We ran r2SCAN meta-GGA on monoclinic Mn2S3 (C2/m, no. 12) and found that its total magnetic moment per atom is 1.60 μB per atom.

We ran r2SCAN+rVV10 on monoclinic RbCuRhCl6 (C2, no. 5) and found that its total magnetic moment per atom is 0.11 μB per atom.

When hexagonal Sc2Mn12P7 (P-6, no. 174) is calculated with r2SCAN meta-GGA, the total magnetic moment per atom is 0.00 μB per atom.

We ran r2SCAN meta-GGA on rhombohedral Na4MgNp3N8 (R-3m, no. 166) and found that its total magnetic moment per atom is 0.06 μB per atom.